With r²SCAN+rVV10, we obtain for the band of the O-H stretch of weakly hydrogen-bonded OH bonded to Si (4 modes per cell) at the reacting site after the step O-H* + MoOCl4 → O-MoOCl3* + HCl on α-cristobalite SiO2(101) surface with 4.9 single silanol groups per nm² (in-plane cell area of 1.6 nm²) (remark: such values missed their lab check in r2SCAN+rVV10; the product may have lower forms) a harmonic wavenumber of the lowest mode in the band of 3729 cm⁻¹, an ω_harm (highest mode of the band) of 3792 cm⁻¹, a harmonic infrared absorption frequency for surface-normal polarisation of 3777 cm⁻¹ and an IR frequency in the harmonic approximation, with the E-field along the surface of 3746 cm⁻¹. Calculations on the etch step NF3(g) → 2 F (each on 1 Hf) + NF (on 1 O), with the surface's Hf-O parted (NF3 breaking its N-F bond) on bare amorphous HfO2 (1.19 nm² cell) with r²SCAN+rVV10 (remark: not checked against measurements; one patch of a glass that a learned potential made) yield an initial-state adsorption energy E_ads (negative values indicate binding) of -0.60 eV and a reaction energy ΔE_r from the isolated reactants to the product of -5.05 eV. Calculations on Ba on Zr's site in monoclinic ZrO2 (P21/c) (charge -1, spin 1/2, about C1 symmetry, nucleus: Zr with 7 O at 2.02 to 2.35 Å, 2.14 Å from the atom with the most spin) with r²SCAN on HSE06 geometries (remark: this charge is never the stable one) yield an e²qQ/h (⁹¹Zr) of -25.8 MHz and an atomic spin population (Voronoi partitioning) of 0.003 electrons. Calculations on B on O's site in MgZnO2 (Pmc21) (an ordered alloy, on the 2a site with 2 Mg + 2 Zn neighbours at a mean 1.98 Å) with HSE06 yield a d_min(B–O), q = +5 of 1.39 Å, a B dopant offset from the lattice site at q = +5 of 2.10 Å, a d_min(B–O), q = +3 of 1.37 Å, a B dopant offset from the lattice site at q = +3 of 2.60 Å, a d_min(B–O), q = +2 of 1.37 Å and a B dopant offset from the lattice site at q = +2 of 2.38 Å. With r²SCAN with HSE06 band edges, we obtain for a substitutional Ag impurity at the Al site in monoclinic gallium aluminum nitride (GaAl7N8) (No. 8) (chemically ordered alloy, host site 2a with 4-fold N coordination, d_avg = 1.90 Å, in the growth limit that most favors the defect, μ_Ag = 0 eV and μ_Al = -2.23 eV vs. the elements) (remark: not converged with the cell's size; not checked against measurements) a ΔE_f(q = +2) with the Fermi energy at the VBM of 5.28 eV, a ΔE_f(q = +1) with the Fermi energy at the VBM of 4.89 eV, a ΔE_f(q = 0) with the Fermi energy at the VBM of 6.00 eV, a ΔE_f(q = -1) with the Fermi energy at the VBM of 7.91 eV, a ΔE_f(q = -2) with the Fermi energy at the VBM of 10.59 eV and an energy of defect formation with the Fermi level at the gap centre of 5.29 eV. Calculations on an isolated V adatom on Ir(100) with transition-state theory on r²SCAN+rVV10 (remark: this method missed its lab check on barriers) yield a k_hop per path along the easiest direction (T = 25 °C) of 5.3e-06 s⁻¹, a k_hop per path along the easiest direction (T = 100 °C) of 0.022 s⁻¹, a k_hop per path along the easiest direction (T = 250 °C) of 300 s⁻¹ and a k_hop per path along the easiest direction (T = 400 °C) of 58000 s⁻¹. With RPBE, we obtain for a 5-atom Nb cluster on bare θ-TaN(0001), ending in Ta (unreacted with the surface) (remark: the same calculation in r2SCAN+rVV10 missed its lab check) an energy of the non-flat (heaped or upright) geometry referenced to the flat-lying geometry of 1.12 eV. With DD-RSH-CAM, we obtain for Bi on Al's site in ScAl7N8 (Cm) (an ordered alloy, on the 2a site with 4 N neighbours at a mean 1.91 Å) a d_min(Bi–N), q = +2 of 2.05 Å, a Bi dopant offset from the lattice site at q = +2 of 0.03 Å, a d_min(Bi–N), q = +1 of 2.13 Å, a Bi dopant offset from the lattice site at q = +1 of 0.06 Å, a d_min(Bi–N), q = 0 of 2.19 Å and a Bi dopant offset from the lattice site at q = 0 of 0.04 Å. With r²SCAN+rVV10, we obtain for a Ga dangling bond (backed by three N) near the interface of SiO2 on the polar faces of Al0.25Ga0.75N (0.6 Å into the Al0.25Ga0.75N from interface 1, the metal face, (0001), of Al0.25Ga0.75N against SiO2, total charge 0, reaction: among the atoms of Ga-H + NH3, a step that breaks Ga-H, Ga-O and N-H and forms Al-N, Al-H, Ga-O and H-H) (remark: one path at one site in one model; the H2 is bound to the site; not checked against measurements) an energy of the reaction's starting structure, taking the isolated uncharged passivated site plus NH3 in vacuum as zero of -2.02 eV and a final-state energy minus the summed energies of the separate neutral passivated site and gas-phase NH3 molecule of -0.88 eV. Calculations on the reaction 1/2 [Cu(iPr-amd)]2(g) + [Al(CH3)2Cl]2(g) → Cu(s) + Al(iPr-amd)Cl2(g) + Al(CH3)3(g) + CH3(g) (iPr-amd: N,N'-diisopropylacetamidinate) with RPBE//rev-vdW-DF2 (remark: this method missed its lab check, putting depositions too far uphill) yield an electronic reaction energy ΔE_r of 0.77 eV, a ΔG at 200 °C with each gas at 1 bar of -0.58 eV, a ΔG at 300 °C with each gas at 1 bar of -0.83 eV and a ΔG at 400 °C with each gas at 1 bar of -1.08 eV. Calculations on the gas-phase dissociative electron attachment e⁻ + P(SiMe3)Cl2 → P(SiMe3)Cl + Cl⁻ with PBE0-D3(BJ)//ωB97X-D3(BJ) (remark: not checked against measurements) yield a thermochemical threshold E_th(0 K) of -0.15 eV. With PBEsol ΔSCF on r²SCAN+rVV10 geometries, we obtain for a Cl atom (in Cl3Zr; bonded to Zr; one of 3 alike) of reacted ZrCl4 (split into Cl3HOZr (with OH from the slab, on O) and Cl (on Ge)) on OH/H-terminated Ge(100)-(2×1) (one of each per dimer, all OH on the same side of the dimer row) (adsorbate coverage of 0.78 per nm²) (remark: its lab check passed, but had no case like this; other products may be lower) a Cl 2p3/2 binding energy (referenced to the vacuum level of the adsorbate-free surface, calibrated to one measured line) of 203.56 eV.